HZO (space group No. 7), Si(Hf)-V(O) complex, orthorhombic (polar), (001) planes occupied alternately by Hf and Zr, defect charge -2, O site with CN = 3, C1 local symmetry by HSE06 at r²SCAN's lattice → average distance between the defect Si atom and 2 neighboring O atoms 1.730 angstrom
the reaction Ni(CH2CHCH2)(Cp)* → Ni(CH2CHCH)(Cp)* + H* on Ni-terminated δ-Ni2Si(100) (axes b < a < c) precovered with 22.9 Ni per nm², 1.05 nm² cell by RPBE//rev-vdW-DF2 (remark: the barrier may be too high, as the path starts above the reactants' lowest state; the program warned about an electronic state) → transition-state energy referenced to the vapor-phase reactant -1.09 eV
amorphous In-Ga-Zn-O (In:Ga:Zn = 1:3:6), Ga atom (bonded to 4 O at 1.83 to 1.89 Å) (the 2nd highest in coupling of 3 such), pristine, quenched model 5 by HSE06 on r²SCAN geometries (remark: such values missed their lab check; a learned potential made the glass) → C_Q(⁷¹Ga) 12.3 MHz
fluorinated m-ZrO2 (001) surface, bridging F density 7.5 nm⁻², following replacement of 5.6 O nm⁻² at 2 F per O, 1.07 nm² supercell by r²SCAN+rVV10 → change in the vacuum level from the unmodified surface, with potentials aligned deep in the slab 1.20 eV
H-terminated Si(110) (one H per surface Si) after addition of 1.6 HF per nm², recoil ejection of F from the surface, PKA: outermost F with 1 F–Si bond to the surface, direction: outward normal, cell: 1.25 nm², temperature: 0 K by r²SCAN molecular dynamics (remark: this method missed its lab check on differences between elements' cohesive energies; may be off, as the trajectory didn't conserve energy well) → threshold recoil energy at which the F leaves as F2(SiH) 5.13 eV
bixbyite In2O3 exposing an adsorbate-free (111) plane, O atom (bonded to Mo) of intact adsorbed MoO2Cl2, areal coverage of 0.56 per square nanometer by HSE06 ΔSCF on r²SCAN+rVV10 geometries (remark: its lab check passed, but had no case like this; at best metastable, as a reacted form is lower; less sure, as electrons probably drifted into a level that the hole pulls down) → O 1s core-level binding energy (CLBE, from the surface's pre-adsorption vacuum level, aligned to one measured peak) 536.73 eV, O 1s chemical shift referenced to the substrate's own O 1s line 1.82 eV
gaseous NbF5(thf), name: pentafluoro(tetrahydrofuran)niobium by binary-encounter-Bethe (BEB) theory on G0W0 levels//ωB97X-D3(BJ) (remark: not checked against measurements) → maximum total ionisation cross section by electron impact 21.4 Å², E(σ_max) for electron-impact ionization 97 eV
magnesium-doped 4H-SiC (P6_3mc) containing 1.3×10²¹ cm⁻³ of substitutional Mg_Si (2.78% of that sublattice), uncharged dopants in a regular array, each on a quasi-cubic site next to 4 carbon atoms, r2SCAN lattice as before doping, 3m symmetry at the dopant, SOC ignored by TASK on r²SCAN geometries (remark: not checked against measurements; another form is close in energy, and other methods may prefer it; one dopant per cell can't show mixed charge states) → number of free carriers per dopant atom in the host bands 0.00
Si2N2O (space group Cmc21), vanadium (V, which isn't a vacancy) on Si's site, charge 0, spin 1/2, about C1 symmetry, nucleus: Si with 1 O at 1.62 Å and 3 N at 1.71 to 1.73 Å, 3.16 Å from the atom with the most spin by DD-PBE0 on HSE06 geometries (remark: the isotropic part lacks core polarization) → ²⁹Si isotropic hyperfine coupling constant -21.3 MHz, b(²⁹Si) (A∥ = a + 2b) -1.51 MHz
Si0.5Ge0.5(100)-(2×1), with one H on each dimer atom, then modified (added O: 19.6 per nm²), recoil ejection of H from the surface, kick along the outward normal to the H atom, which has 1 H-O bond to the surface and lies 0.63 Å below the highest atom, 1.22 nm² cell at 0 K by DFT (r2SCAN) (remark: not checked against measurements) → energy cost of removing a neutral hydrogen atom with all atomic positions fixed 5.20 eV
Au (space group Fm-3m), Cu migration by the vacancy mechanism, on Au's site, paired with a vacancy of Au by DFT (r2SCAN) (remark: not checked against measurements) → migration barrier in all three dimensions 0.51 eV, highest transition-state energy among the impurity hops, referenced to the ground-state impurity–vacancy complex 0.51 eV, solute–vacancy binding energy (positive = attractive) 0.01 eV
(110)-oriented germanium in which every top surface atom carries one H atom, etch step (*Ge)(*GeH)2GeBr + HF(g) → (*Ge)(*GeH)GeBrF + *GeH2 (HF breaking the Ge-Ge chain bond), cell area 1.36 nm² by r²SCAN+rVV10 → change in outward dipole moment per cell from the initial surface to the transition state -0.19 e Å, Hirshfeld charge on the reacting F atom at the transition state -0.24 e, Hirshfeld charge on the reacting H atom at the transition state 0.00 e, out-of-plane dipole change per cell with the reaction products still adsorbed (relative to the surface before reaction, positive outwards) -0.13 e Å
amorphous As2Se3, reaction Se-Se + HCl → Se-Cl + H-Se of one molecule with one Se-Se bond, at one 2.36 Å bond picked for a low transition state, with the attacked Se bonded to 1 Se and 1 As, and the leaving Se to 1 Se and 1 As at an angle of 99° to the bond by r²SCAN on r²SCAN+rVV10 geometries (remark: the same calculation in r2SCAN+rVV10 missed its lab check on reaction energies; a learned potential made the glass) → energy of reaction from the separated gas molecule and glass, negative when energetically favored 0.82 eV
3R-molybdenum disulphide (space group No. 160), point defect Er(Mo) by r²SCAN+rVV10 with HSE06 band edges (remark: a charge may not be stable; this method missed its lab check) → lowest thermodynamically stable charge state -3 e
unpassivated θ-TaN(0001), Ta-terminated, ordered monolayer of the thiol C8H18S (R-SH → RS* + ½ H2, R = octyl), areal density 5.38 nm⁻², 2-molecule supercell by optB88-vdW on rev-vdW-DF2 geometries (remark: not checked against measurements; the uncoated surface has a lower, rebuilt form) → energy change per molecule on reaction of the gas with the uncoated surface (negative if energy is released) -3.47 eV
adsorbate-free monoclinic WO3(001) surface, ordered monolayer of the thiol C7H8S (R-SH → RS* + H*, R = benzyl, H* on a surface anion), areal density 1.84 nm⁻², 1-molecule supercell by rev-vdW-DF2 (remark: this kind of calculation missed its lab check; protons moved, so the layer isn't quite the equation's product) → ML thickness (top atom of uncoated substrate to top atom of film, leaving out H) 3.0 angstrom
rutile (titania), point defect Rh(Ti), total magnetic moment 3 μB for q = +2 and 2 μB for q = +1 by DFT (r2SCAN) (remark: depends on the cell's size; from an extrapolated curve; such values missed their lab check) → Franck–Condon relaxation energy in charge state +2 after a vertical transition from charge state +1 0.66 eV, Huang-Rhys parameter for charge state +2, from the relaxed geometry of charge state +1 15
tetragonal SrTiO3 (space group I4/mcm), Al on Ti's site next to interstitial H, charge +1, spin 1/2, about C1 symmetry, nucleus: Sr with 1 H at 2.44 Å and 11 O at 2.54 to 2.87 Å, 2.85 Å from the atom with the most spin by PBEsol on HSE06 geometries (remark: some of the distortion may be the host's own; the isotropic part lacks core polarization) → ⁸⁷Sr Fermi contact constant a 2.83 MHz, ⁸⁷Sr anisotropic hyperfine coupling b (A∥ = a + 2b) 0.17 MHz
reaction TiCpCl3* + Si* → TiCpCl2* + SiCl* on Si/Ti-terminated Ti5Si3(0001) by harmonic transition-state theory on optB88-vdW//rev-vdW-DF2 (remark: the same calculation in rev-vdW-DF2 missed its lab check on barriers; the program warned about an electronic state; an adsorbate's ring lies on the surface, and has nearly left its metal) → log10 of the reverse rate coefficient in s⁻¹ per surface site at 300 °C, for unit coverages of the reacting species -10.3
outward N diffusion at the (0001) facet of ferromagnetic Co, N adlayer at 10.5 at./nm² (5 at./cell), only the most weakly held atom starting below the surface, from its energetically preferred site within a depth of 2.15 Å to its preferred surface site by rev-vdW-DF2 + harmonic transition-state theory (remark: not checked against measurements; metastable, as a structure with another adatom moved lies lower; a lower route may have been missed) → log₁₀(k/s⁻¹) at 200 °C 0.4, log₁₀(k/s⁻¹) at 300 °C 2.6, log₁₀(k/s⁻¹) at 400 °C 4.1
amorphous In-Zn oxide (In:Zn = 1:2), O atom (neighbours Zn at 1.99 Å (which has 3 O), Zn at 2.01 Å (4 O), In at 2.14 Å (5 O), In at 2.19 Å (6 O); 3.48 Å from the defect) at an O vacancy (charge +2; the missing O was bonded to 2 In and 1 Zn; nearest metals In at 2.1 Å, Zn at 2.2 Å, In at 2.3 Å, Zn at 2.6 Å and Zn at 3.2 Å) by HSE06 ΔSCF on r²SCAN geometries (remark: not checked against measurements; a learned potential made the glass; without the cell's charged background, about 0.2 eV higher per unit of positive charge) → O 1s binding energy relative to the average for oxygen in the defect-free film 0.41 eV
β-Si3N4(0001) carrying 6.0 NH2 and 6.0 NH per nm² and 2.7 nm⁻² of added HCl, one impact of a neutral 50 eV Ar atom, incident along the normal, on a line that passes 1.67 Å from Cl 1.9 Å above the top and 1.51 Å from H 0.5 Å above the top, slab at 0 K, at the moment of the greatest force on the projectile by RPBE on r²SCAN geometries (remark: not checked against measurements; one trajectory, not a mean) → potential energy with respect to the substrate at rest and the projectile at infinite separation 13.30 eV
amorphous Ga2O3, Ga atom (bonded to 4 O; 3.11 Å from the defect) at interstitial H (charge +1; as a hydroxyl; nearest metals Ga at 2.4 Å, Ga at 2.7 Å, Ga at 3.1 Å, Ga at 3.3 Å and Ga at 3.3 Å) by DFT (r2SCAN) (remark: such values missed their lab check; a learned potential made the glass) → C_Q(⁷¹Ga) -21.6 MHz, asymmetry parameter η of the electric field gradient tensor 0.18
reaction Zr(CH3C(CH2)CH3)Br3* → ZrBr3* + CH3C(CH2)CH3* on Al-terminated D023-ZrAl3(110) by optB88-vdW//rev-vdW-DF2 (remark: this method puts whole depositions too far uphill) → reaction energy for separately adsorbed reactants and products 0.37 eV